Computed values

Ba2YGaS5 (space group Cmc2_1)
functional: DFT-HSE06
calculated min. direct gap: 2.687 eV

CsBr (space group Pm-3m), on the lattice of CsCl
functional: SevenNet-0 (machine-learned potential)
aggregate compressional wave velocity VP: 2.805 km s⁻¹
speed of sound (shear waves, polycrystal): 1.462 km s⁻¹
ΘD (elastic): 145.8 K
experiment: unstrained CsBr (CsCl structure, Pm-3m): longitudinal speed of sound 2.464 km/s (polycrystal, derived from elastic constants and density, VRH average), transverse speed of sound 1.393 km/s (polycrystal, derived from elastic constants and density, VRH average); unstrained CsBr (Pm-3m): Debye temperature 136 K (from elastic constants)